Computed values

tetragonal CuHg2GaTe4 [I-42m]
functional: PET-OMat-S (machine-learned potential)
formation energy per atom: -0.21 eV/atom

monoclinic ZrMo2O8 [C2/c]
functional: HSE
calculated smallest valence-to-conduction band gap at the same k-point: 4.457 eV